Calculated properties

HfVTi2N4 (I4/mmm) by r2SCAN meta-GGA (remark: not the ground state; doubtful) -> E_form -1.7 eV per atom
RbHgF (P4/nmm) by r2SCAN meta-GGA -> E_form -1.8 eV per atom
CaPd2AgZn2 (P-3m1) by HSE06 hybrid DFT -> E_form -0.5 eV per atom
Sc8In (I4/mmm) by r2SCAN meta-GGA -> E_form -0.1 eV per atom
TaTiRu4Rh2 (P4/mmm) by r2SCAN meta-GGA -> E_form -0.4 eV per atom
Cu2GaSi (P4/mmm) by MS2 (remark: doubtful: it includes the strain energy of another functional's geometry) -> E_form 0.1 eV per atom
K3In2GaO6 (C2/m) by SevenNet-l3i5 (machine-learned potential) -> E_form -1.6 eV per atom
K2GaAlO4 (P2/m) by r2SCAN meta-GGA -> E_form -2.2 eV per atom
Ca2SnO4 (Pbam) by MACE-MPA-0 (machine-learned potential) -> E_form -2.6 eV per atom
Ti6Zn2C (P-62m) by r2SCAN meta-GGA -> E_form -0.3 eV per atom
Zr2Nb2CN3 (Cmmm) by MS-B86bl -> E_form -1.1 eV per atom
Hf2SnBiSb2 (Cm) by DFT (PBEsol) -> E_form -0.3 eV per atom
Ir6SnPb5 (R32) by r²SCAN+SOC -> E_form 0.2 eV per atom
Rb2NaAsF6 (Fm-3m) by DFT-LDA (remark: doubtful: it includes the strain energy of another functional's geometry) -> E_form -2.7 eV per atom
MgAl2Te4 (P4/nbm) by MACE-MPA-0 (machine-learned potential) -> E_form -0.5 eV per atom
VPbO2 (R-3m) by DFT (PBEsol) -> E_form -1.6 eV per atom
Sc2GaP (Cmcm) by optPBE-vdW -> E_form -1.1 eV per atom
InGa2As3 (C2221) by PET-OMat-S (machine-learned potential) -> E_form -0.3 eV per atom
AlGa2PO7 (Cm) by optB88-vdW (remark: doubtful: it includes the strain energy of another functional's geometry) -> E_form -2.5 eV per atom
Ta2RuCN2 (Pm) by PET-OMAD-S (machine-learned potential) -> E_form -0.3 eV per atom
MnGe2SeTe2 (P3m1) by HSE06 hybrid DFT (remark: not the ground state; doubtful: it includes the strain energy of another functional's geometry) -> E_form -0.3 eV per atom
MgHgZn3S5 (R3m) by PET-OMat-S+D3(BJ) (machine-learned potential) -> E_form -0.8 eV per atom
TiWSi (P4/nmm) by RPA@r²SCAN -> E_form -0.4 eV per atom
Pd2AgZn (P4/mmm) by PET-OMat-S (machine-learned potential) -> E_form -0.4 eV per atom